When an O atom (neighbours Ga at 1.87 Å (which has 4 O), In at 2.08 Å (5 O), In at 2.11 Å (5 O)) in In-Ga-O in the amorphous phase (In:Ga at. ratio 1:2) (melt-quench model no. 8, without defects, 1 eV smearing, energy calibration from the experimental ZnO peak position) is calculated with r2SCAN with half a core hole (remark: such values missed their lab check; a learned potential made the glass), the oxygen K-edge XAS onset (0.25 Mb cross-section threshold) is 531.96 eV, the O K-edge XAS centroid (528–548 eV) is 538.67 eV, the O K-edge NEXAFS peak position (1st of 5) is 533.2 eV, the absorption peak position E_peak at the O K edge (peak 2 of 5) is 534.8 eV, the photon energy at the 3rd of 5 O K-edge absorption maxima is 537.6 eV and the O K-edge XANES peak energy (peak 4 of 5) is 539.5 eV.
We ran r²SCAN on polar orthorhombic (Pca21) ZrO2 with Y on 3.12% of the cation sites and V on 3.12% of the cation sites (zero external stress, single Zr30YVO64 SQS cell, concerted ferroelectric switching by O migration across the cation layers via Pbcm) (remark: the same calculation in r2SCAN+rVV10 missed its lab check; real films switch at far lower fields) and found that its intrinsic coercive field for forward switching, from the steepest slope of the energy path is 13.2 MV/cm and its intrinsic coercive field from max. dE/dP along the path, backward switching is 12.6 MV/cm.
We ran r²SCAN on a complex of an aluminum-for-zinc substitution and a nitrogen-for-selenium substitution in ZnSe (charge 0, C3v symmetry, local vibrational mode: the highest of 4, shared by the defect's Al and N) and found that its Δω_harm (¹⁴N → ¹⁵N at the defect N) is -17.2 1/cm.
We ran r2SCAN ΔSCF on HSE06 geometries on a Si atom (bonded to 4 O at 1.61 to 1.63 Å; 3.4 Å from the defect's centre; 1.7 Å into the amorphous SiO2 from the interface) at interstitial H (charge -1; 2.4 Å into the amorphous SiO2 from the interface) in a stack of SiO2/Si(111) (remark: atoms' shifts narrowly missed their lab check; one small model of the interface; a bond of the stack has broken; the frozen core made Si's shifts 12% too large in test molecules; includes this model's interface dipole) and found that its Si 2p core-level binding-energy shift ΔE_B from the average peak position inside the pristine silicon is 3.13 eV.
We ran r²SCAN on an extra Zr atom in amorphous W2C (relaxed from the largest voids, mean over sites) (remark: a learned potential made the glass) and found that its electrons lost by Zr at its resting site (Bader analysis) is 1.59 e, its Bader atomic volume of Zr in the relaxed resting position is 12.2 Å3, its atomic magnetic moment of Zr at a local energy minimum is 0 μB and its shortest interatomic distance from Zr after relaxation is 2.21 Å.
We ran r2SCAN+rVV10//rev-vdW-DF2 on the splitting of surface-bound SiH3Cl into surface-bound SiH2Cl and one hydrogen adatom on the Si termination of C54-TiSi2(111) precovered with CH3CH(CH3)O at an areal density of 4.4 nm⁻² (slab area 1.36 × 10⁻¹⁴ cm² per cell) (remark: the same calculation in rev-vdW-DF2 missed its lab check on clean surfaces' barriers; the surface itself rearranges; the layer rearranges into a higher form than its reference, and a lower one may exist; the layer has a lower arrangement that the search missed; counts from the reactant's rearranged layer; the top may be too high, as its layer is in a higher form than the reactant's; the search may have missed a lower arrangement of the layer) and found that its transition-state energy relative to the separately adsorbed products is 0.20 eV.
When Sr-deficient SrZrO3 perovskite (1 Sr vacancy and 2 H on interstitial sites per 8 f.u.) (most stable configuration found, stress-free, Pm symmetry, pseudocubic setting (a ≤ b ≤ c)) is calculated with PBEsol on r2SCAN+rVV10 geometries (remark: not checked against measurements), the mean Born effective charge Z*_aa of O is -2.74 e, the mean Born effective charge Z*_bb of O is -2.76 e, the ⟨Z*_cc⟩ of O is -2.60 e, the mean Born effective charge Z*_aa of H is 0.41 e, the mean Born effective charge Z*_bb of H is 0.37 e and the ⟨Z*_cc⟩ of H is 0.42 e.
When gaseous YH(NMe2)2 (name: bis(dimethylamido)hydridoyttrium) is calculated with binary-encounter-Bethe (BEB) theory on G0W0 levels//ωB97X-D3(BJ) (remark: not checked against measurements), the maximum of the total ionization cross section σ_ion(E) for electron collisions is 23.5 Å² and the electron energy at the peak of the ionisation cross section is 70 eV.
We ran PBEsol on the band of the symmetric Ge-H stretch of GeH2 bonded to two Ge (one mode per cell) at the reacting site after the step Ge2H6(g) → Ge2H5* + H* (at the two atoms of one dimer (bare Ge and bare Ge)) on Si (001) (2×1 phase, H-capped elsewhere) (computational cell 2.4 nm² in area) (remark: not checked against measurements; the product may have lower forms; rough, from few k-points) and found that its IR intensity per cell summed over both in-plane directions is 74 km/mol.
When a surface Zr atom (bonded to 6 O, and to F of the adsorbate; 1.6 Å below the adsorbate-free surface's top heavy atom; one of 3 alike) beside the adsorbed product of the step WF5* → WF4* + F* (earlier: WF6 dissociates at its bond to F) on bare m-ZrO2(-111) surface (surface coverage 0.75 nm⁻²) is calculated with HSE06 ΔSCF on r2SCAN+rVV10 geometries (remark: its lab check passed, but had no case like this; its calibration, in a metal, may not carry over; the product may have lower forms; less sure for a transition metal in a compound), the E_B(Zr 3d5/2) (adsorbate-free surface E_vac = 0, calibrated to one experimental line) is 187.10 eV.
We ran ωB97X-D3(BJ) on gaseous YH(NEtMe)2 (name: bis(ethylmethylamido)hydridoyttrium) and found that its q_Hirshfeld(Y) is 0.74 e, its Hirshfeld charge of the lone H atom attached to the central Y atom is -0.28 e, its least positive Hirshfeld charge on one ethylmethylamido ligand is -0.24 e and its most positive Hirshfeld charge on one ethylmethylamido ligand is -0.22 e.
We ran HISS on a lead-for-zinc substitution in ZnO (μ_tot(q = +2) = 0 μB, μ_tot(q = +1) = 1 μB) (remark: such values missed their lab check) and found that its PL FWHM (0 K, electron capture, initial charge +2) is 0.51 eV.
When Rh(acac)(CO)2 adsorbed on Rh(211) precovered with 7.9 NH per nm² (1.78 nm² cell, acac: acetylacetonate) is calculated with r2SCAN+rVV10//rev-vdW-DF2 (remark: the same calculation in rev-vdW-DF2 missed its lab check on clean surfaces; an adsorbed state may be short-lived; the slab's lower magnetic state isn't used; it binds differently on the clean surface), the ΔE_ads relative to the clean surface (positive = weaker adsorption) is 2.51 eV.
We ran r²SCAN on (111) cleavage through a layer of substitutional Se on Si sites in cubic CoSi2 (Fm-3m) (fluorite (C1) structure, 2.05 Se atoms/nm², i.e. 1 per 4 primitive cells of the cleavage plane, no net charge in the cell, fracture between atomic planes separated by 1.53 Å, both surfaces terminated by Si, Se located on the relaxed fracture surface) and found that its Bader charge on Se is -0.37 e, its shortest Se-Co interatomic distance is 2.338 Å and its signed perpendicular distance Δz of Se above the outermost atom of the host is 0.39 Å.
We ran r²SCAN on hafnium diffusion by exchange with a vacancy in cubic W (Im-3m) (substituting for W, as a complex with a vacant W site) and found that its q_Bader(Hf) at the transition state is 1.33 e, its magnetic moment of Hf at the transition state is 0 μB, its relaxation volume at the saddle point is -0.5 Å3 and its shortest Hf–W separation in the transition-state geometry is 2.76 Å.
When the DD process e⁻ + AlBr3(NC5H5) → AlBr2(NC5H5)⁺ + Br⁻ + e⁻ in the gas phase (py: pyridine) is calculated with CCSD(T)//ωB97X-D3(BJ) (remark: not checked against measurements), the thermodynamic threshold energy at 0 K is 6.78 eV.
We ran harmonic transition-state theory on optB88-vdW//rev-vdW-DF2 on the elementary step Al(CH3)3* → Al(CH3)2* + CH3* over the Al termination of Al3Ti(110) in the presence of preadsorbed fluorine (15.0 atoms/nm²) (slab area 1.4 × 10⁻¹⁴ cm² per cell) (remark: the same calculation in rev-vdW-DF2 missed its lab check on clean surfaces' barriers; the surface itself rearranges; the layer has a lower arrangement that the search missed; the saddle has no imaginary mode on a rigid slab; may include a further rebuilding of the surface; the saddle is mainly another motion than the bond's breaking) and found that its log10 k_fwd (s⁻¹) at 200 °C is 5.2, its log10 k_fwd (s⁻¹) at 300 °C is 6.3 and its log10 k_fwd (s⁻¹) at 400 °C is 7.0.
When a bilayer of boron phosphide on MoSSe (Se-Mo-S from the bottom) in AbA Bc stacking (sites lettered from the bottom, anions in capitals, strained to a common lattice) is calculated with r2SCAN+rVV10 (remark: not checked against measurements), the calculated band-gap energy is 1.02 eV.
We ran DD-PBE0 on HSE06 geometries on a complex of a sulfur-for-carbon substitution and a titanium-for-silicon substitution in 4H-SiC (4H polytype, charge +1, spin 1/2, on the quasi-cubic site of C and the quasi-cubic site of Si, about Cs symmetry, nucleus: Si with 3 C at 1.84 to 1.85 Å and 1 S at 2.17 Å, 3.78 Å from the atom with the most spin, mean of 2 alike) (remark: not fully relaxed) and found that its atomic spin population (Voronoi partitioning) is 0.013 electrons.
When a silicon-for-hafnium substitution in polar orthorhombic HfO2 (Pca2_1) (μ_tot(q = -1) = 1 μB, μ_tot(q = -2) = 0 μB) is calculated with DD-r2SCAN, the mass-weighted lattice relaxation ΔQ between the -1 and -2 charge states is 2.53 amu^½ Å and the maximum ionic displacement between the -1 and -2 charge states is 0.17 Å.
We ran rev-vdW-DF2 on Si2Cl6* → SiCl2SiCl3* + Cl* on F-precovered, Si-terminated TaSi2(10-12) (15.7 F/nm²) (slab area 1.53 × 10⁻¹⁴ cm² per cell) (remark: this method missed its lab check on clean surfaces' barriers; the surface itself rearranges; the layer rearranges into a lower form than its reference; the layer has a lower arrangement that the search missed; the barrier may be far too high, as the path may not begin at the reactant's lowest pose; counts from the reactant's rearranged layer; the top may be too high, as its layer is in a higher form than the reactant's; the search may have missed a lower arrangement of the layer; may include a further rebuilding of the surface; no saddle was found on the path) and found that its peak energy of the proposed reaction pathway with respect to the adsorbed reactant is 2.38 eV.
When N2H4 adsorbed on fluorinated anatase TiO2(101), with 5.2 terminal F and 5.2 bridging F per nm² (coverage 0.86 per nm², intact) is calculated with RPBE-D3//r2SCAN+rVV10 (remark: not checked against measurements), the binding energy to the surface (negative if bound) is -0.92 eV.
We ran LAK on r2SCAN geometries on an O atom (bonded to 1 Ga and 3 Zn; 3.15 Å from the defect) at interstitial H (charge +1; as a hydroxyl; nearest metals Zn at 2.3 Å, Zn at 2.4 Å, Ga at 2.5 Å, Zn at 2.8 Å and Zn at 3.0 Å) in Ga-Zn-O in the amorphous phase (Ga:Zn at. ratio 1:2) (remark: such values missed their lab check; a learned potential made the glass) and found that its C_Q(¹⁷O) is 5.01 MHz.
We ran PBEsol + non-self-consistent spin-orbit coupling on rescaled r2SCAN geometries on a free-standing (100) nanofilm (thickness 1.13 nm) of cubic HfN (Fm-3m) (number of atomic layers: 5, T: 300 K, transport axis: [001]) (remark: not checked against measurements) and found that its Sharvin conductance per width G_Sh/W at a Fermi-level offset of -0.2 eV is 13.2 G₀/nm, its Sharvin conductance per width G_Sh/W at a Fermi-level offset of -0.1 eV is 13.2 G₀/nm, its Sharvin conductance per width G_Sh/W at a Fermi-level offset of +0.1 eV is 12.8 G₀/nm and its Sharvin conductance per width G_Sh/W at a Fermi-level offset of +0.2 eV is 13.2 G₀/nm.